[r²SCAN+rVV10] Ca3SbAs in Pmmn: slope of Eg versus pressure = -32.4 meV/GPa, theoretical band gap volume deformation potential = 1.37 eV, theoretical hydrostatic deformation potential of the lowest direct gap (dE/d ln V) = 1.37 eV, bulk modulus (K) = 42.4 GPa